First-principles data

formula; symmetry; system; functional; remark; highest Γ-point phonon frequency [cm^-1]
BaCaTi2O6; P4/mmm; +1.5% biaxial strain in the (001) plane; rigid-ion Morse (force field); without LO-TO splitting; 772